Simulation summary

PET-OMat-S (machine-learned potential) run on CoZr2Ge [Pmc2_1, no. 26] finished: B0 = 132 GPa
r²SCAN+SOC run on AgZrHf(110) surface [I4mm, no. 107], 11.3-Å-thick slab finished: mean density of states in a window of roughly ±0.2 eV centred on EF = 1.077 states/eV per atom
LAK run on ordered CdSn0.5Si0.5As2 [I-4, no. 82], Ta_Sn, on 1 of 4 sublattice sites finished: total magnetization of the cell = 1 μ_B, largest atomic spin magnetic moment = 0.667 μ_B
PET-OMat-S (machine-learned potential) run on Pb5InCu4Ti6 [Amm2, no. 38] finished: V/N = 19 Å³/atom
vdW-DF3-opt2 run on SrBiF5 [C2/c] finished: computed minimum direct band gap = 4.620 eV
DFT-LDA run on Zn2MgN2(11-20) surface [P-3m1, no. 164], 8.3-Å-thick slab finished: ionization energy = 5.1 eV
HISS run on A-site-ordered perovskite Cu3Ru4LaO12 finished: mean density of states in a window of roughly ±0.4 eV centred on EF = 0.322 states/eV per atom
r²SCAN+SOC run on MgRh2Pt [P4/mmm], Cd substituting for Mg, 1 in 8 finished: substitution energy = 1.3 eV
MGGAC run on TiNa2O3, film, in (001) orientation,, ~8 Å thick finished: conduction band minimum below the vacuum level = 1.3 eV
DFT (r2SCAN) run on In2AlN3 [P-3m1], (11-20) surface, 7.9 Å film finished: surface energy γ = 1.9 J m⁻²
PET-OMat-S (machine-learned potential) run on ordered Hg0.25Mg0.625Cd0.125Te [Pm, no. 6] finished: B0 = 35 GPa
DFT (PBEsol) run on Cu2PtMn(100) surface [I4/mmm, no. 139], 3.7-Å-thick slab (remark: doubtful) finished: mean density of states in a window of roughly ±0.2 eV centred on EF = 0.511 states/eV per atom, spin polarization ratio near the Fermi energy = -32.92 %
N12 run on MoP2 [Cmc21] finished: mean density of states in a window of roughly ±0.4 eV centred on EF = 0.193 states/eV per atom
DFT (PBEsol) run on Bi2S2Se [Immm, no. 71] finished: lattice constant a = 4.069 Å, unit-cell parameter b = 5.532 Å, c = 13.07 Å, density = 6.335 g/cm^3, average nearest-neighbour interatomic distance = 2.811 Å, closest atom–atom distance = 2.786 Å
hybrid DFT (HSE06) run on VZr2N2(110) surface [C2/m, no. 12], 16.4-Å-thick slab finished: mean density of states in a window of roughly ±0.2 eV centred on EF = 0.354 states/eV per atom
vdW-DF-cx run on Ga2LaSr [P-1, no. 2], Ga_La⁰, 32 atoms per supercell, pure elements as reference (remark: doubtful: it includes the strain energy of another functional's geometry) finished: energy of formation = 1.5 eV
HSEsol run on Cr2Ta2C3 [P-1], W substituting for Ta, 1 in 10 finished: mean density of states in a window of roughly ±0.4 eV centred on EF = 0.323 states/eV per atom
optPBE-vdW run on La2Pt3Al4Sn [P-4m2], neutral Al vacancy (site 3 of 3), 30-atom cell, from the pure elements (remark: doubtful: it includes the strain energy of another functional's geometry) finished: energy of formation = 0.8 eV
DFT (r2SCAN) run on β-NiUO4, Ni_U⁰, periodic cell with 24 atoms finished: total magnetization of the cell = 6 μ_B, largest atomic spin magnetic moment = 1.290 μ_B
HSEsol run on CuAgLa [C2/m, no. 12] finished: mean density of states in a window of roughly ±0.2 eV centred on EF = 0.546 states/eV per atom
DFT (r2SCAN) run on low-temperature orthorhombic lanthanum cuprate, N_O (6-fold site), on 1 of 16 sublattice sites finished: lattice constant a = 5.317 Å, unit-cell parameter b = 13.19 Å, c = 5.387 Å, average of the 2 shortest interatomic distances from the doping site = 1.872 Å, relative change in volume per atom = -0.872 %
HSE12s run on Rh2SrAs2 [P2_1/c, no. 14] finished: computed Eg = 0.0 eV
hybrid DFT (HSE06) run on Mg2LaPd2 [I4/mmm], (100) surface, 6.2 Å film finished: computed Eg = 0.0 eV
r²SCAN+rVV10 run on InSc2Se [P6_3/mmc, no. 194], Pb_In, on 1 of 8 sublattice sites finished: mean density of states in a window of roughly ±0.4 eV centred on EF = 0.528 states/eV per atom